At the r²SCAN+rVV10 level, glassy Hf0.5Ta0.5O2.25 (remark: a learned potential made the glass; this method failed its lab check; its conductivities tend to be low) shows a Allen-Feldman thermal conductivity (100 K) of 0.384 W/(m K), a Allen-Feldman thermal conductivity (150 K) of 0.526 W/(m K), a Allen-Feldman thermal conductivity (200 K) of 0.636 W/(m K), a Allen-Feldman thermal conductivity (250 K) of 0.718 W/(m K), a Allen-Feldman thermal conductivity (400 K) of 0.858 W/(m K) and a Allen-Feldman thermal conductivity (500 K) of 0.903 W/(m K).
According to r²SCAN+rVV10, amorphous As24Se39Te37 (remark: a learned potential made the glass; this method failed its lab check; its conductivities tend to be low) has a Allen-Feldman thermal conductivity (100 K) of 0.126 W/(m K), a Allen-Feldman thermal conductivity (150 K) of 0.131 W/(m K), a Allen-Feldman thermal conductivity (200 K) of 0.133 W/(m K), a Allen-Feldman thermal conductivity (250 K) of 0.134 W/(m K), a Allen-Feldman thermal conductivity (400 K) of 0.135 W/(m K) and a Allen-Feldman thermal conductivity (500 K) of 0.135 W/(m K).
At the r²SCAN+rVV10 level, glassy Al0.66Si0.34O1.67 (remark: a learned potential made the glass; this method failed its lab check; its conductivities tend to be low) shows a Allen-Feldman thermal conductivity (100 K) of 0.495 W/(m K), a Allen-Feldman thermal conductivity (150 K) of 0.754 W/(m K), a Allen-Feldman thermal conductivity (200 K) of 0.948 W/(m K), a Allen-Feldman thermal conductivity (250 K) of 1.09 W/(m K), a Allen-Feldman thermal conductivity (400 K) of 1.34 W/(m K) and a Allen-Feldman thermal conductivity (500 K) of 1.42 W/(m K).
At the r²SCAN+rVV10 level, amorphous Hf oxynitride with 43% N (remark: a learned potential made the glass; this method failed its lab check; its conductivities tend to be low) shows a Allen-Feldman thermal conductivity (600 K) of 0.969 W/(m K).
At the r²SCAN+rVV10 level, glassy Zr0.58Ta0.3Si0.12O2.15 (remark: a learned potential made the glass; this method failed its lab check; its conductivities tend to be low) shows a Allen-Feldman thermal conductivity (600 K) of 1.04 W/(m K).
According to r²SCAN+rVV10, glassy Ta0.71Ti0.23Ba0.06O2.29 (remark: a learned potential made the glass; this method failed its lab check; its conductivities tend to be low) has a Allen-Feldman thermal conductivity (600 K) of 0.798 W/(m K).
At the r²SCAN+rVV10 level, amorphous As45Se35S20 (remark: a learned potential made the glass; this method failed its lab check; its conductivities tend to be low) shows a Allen-Feldman thermal conductivity (100 K) of 0.136 W/(m K), a Allen-Feldman thermal conductivity (150 K) of 0.145 W/(m K), a Allen-Feldman thermal conductivity (200 K) of 0.149 W/(m K), a Allen-Feldman thermal conductivity (250 K) of 0.151 W/(m K), a Allen-Feldman thermal conductivity (400 K) of 0.153 W/(m K) and a Allen-Feldman thermal conductivity (500 K) of 0.154 W/(m K).
According to r²SCAN+rVV10, a-ZnO-SnO₂-WO₃ (34 mol% SnO₂ and 13 mol% WO₃, balance ZnO) (remark: a learned potential made the glass; this method failed its lab check; its conductivities tend to be low) has a Allen-Feldman thermal conductivity (100 K) of 0.408 W/(m K), a Allen-Feldman thermal conductivity (150 K) of 0.532 W/(m K), a Allen-Feldman thermal conductivity (200 K) of 0.615 W/(m K), a Allen-Feldman thermal conductivity (250 K) of 0.672 W/(m K), a Allen-Feldman thermal conductivity (400 K) of 0.761 W/(m K) and a Allen-Feldman thermal conductivity (500 K) of 0.787 W/(m K).
At the r²SCAN+rVV10 level, glassy boron-carbon-nitrogen-hydrogen (37 at.% B, 8 at.% C, 25 at.% N and 30 at.% H, ρ = 2.038 g/cm³) (remark: a learned potential made the glass; this method failed its lab check; its conductivities tend to be low) shows a Allen-Feldman thermal conductivity (100 K) of 0.374 W/(m K), a Allen-Feldman thermal conductivity (150 K) of 0.615 W/(m K), a Allen-Feldman thermal conductivity (200 K) of 0.832 W/(m K), a Allen-Feldman thermal conductivity (250 K) of 1.02 W/(m K), a Allen-Feldman thermal conductivity (400 K) of 1.41 W/(m K) and a Allen-Feldman thermal conductivity (500 K) of 1.57 W/(m K).
At the r²SCAN+rVV10 level, glassy La0.8Zr0.13Hf0.07O1.6 (remark: a learned potential made the glass; this method failed its lab check; its conductivities tend to be low) shows a Allen-Feldman thermal conductivity (100 K) of 0.440 W/(m K), a Allen-Feldman thermal conductivity (150 K) of 0.576 W/(m K), a Allen-Feldman thermal conductivity (200 K) of 0.663 W/(m K), a Allen-Feldman thermal conductivity (250 K) of 0.719 W/(m K), a Allen-Feldman thermal conductivity (400 K) of 0.798 W/(m K) and a Allen-Feldman thermal conductivity (500 K) of 0.820 W/(m K).
According to r²SCAN+rVV10, glassy Te0.31Sb0.29Ge0.2Si0.2 (remark: a learned potential made the glass; this method failed its lab check; its conductivities tend to be low) has a Allen-Feldman thermal conductivity (600 K) of 0.147 W/(m K).
At the r²SCAN+rVV10 level, amorphous Zn65In35 oxide (remark: a learned potential made the glass; this method failed its lab check; its conductivities tend to be low) shows a Allen-Feldman thermal conductivity (600 K) of 0.884 W/(m K).
At the r²SCAN+rVV10 level, amorphous Zr55Si37La8 oxynitride with 21% N (remark: a learned potential made the glass; this method failed its lab check; its conductivities tend to be low) shows a Allen-Feldman thermal conductivity (100 K) of 0.410 W/(m K), a Allen-Feldman thermal conductivity (150 K) of 0.578 W/(m K), a Allen-Feldman thermal conductivity (200 K) of 0.698 W/(m K), a Allen-Feldman thermal conductivity (250 K) of 0.784 W/(m K), a Allen-Feldman thermal conductivity (400 K) of 0.926 W/(m K) and a Allen-Feldman thermal conductivity (500 K) of 0.972 W/(m K).
At the r²SCAN+rVV10 level, glassy Hf0.61Ta0.17Zr0.17Pb0.05O2.04 (remark: a learned potential made the glass; this method failed its lab check; its conductivities tend to be low) shows a Allen-Feldman thermal conductivity (100 K) of 0.379 W/(m K), a Allen-Feldman thermal conductivity (150 K) of 0.522 W/(m K), a Allen-Feldman thermal conductivity (200 K) of 0.633 W/(m K), a Allen-Feldman thermal conductivity (250 K) of 0.715 W/(m K), a Allen-Feldman thermal conductivity (400 K) of 0.849 W/(m K) and a Allen-Feldman thermal conductivity (500 K) of 0.891 W/(m K).
According to r²SCAN+rVV10, amorphous Sn39Ga22Zn22Al17 oxide (remark: a learned potential made the glass; this method failed its lab check; its conductivities tend to be low) has a Allen-Feldman thermal conductivity (100 K) of 0.434 W/(m K), a Allen-Feldman thermal conductivity (150 K) of 0.588 W/(m K), a Allen-Feldman thermal conductivity (200 K) of 0.695 W/(m K), a Allen-Feldman thermal conductivity (250 K) of 0.772 W/(m K), a Allen-Feldman thermal conductivity (400 K) of 0.894 W/(m K) and a Allen-Feldman thermal conductivity (500 K) of 0.932 W/(m K).
At the r²SCAN+rVV10 level, glassy C-B-Si (18 at.% B and 18 at.% Si, balance C, ρ = 2.051 g/cm³) (remark: a learned potential made the glass; this method failed its lab check; its conductivities tend to be low) shows a Allen-Feldman thermal conductivity (600 K) of 1.43 W/(m K).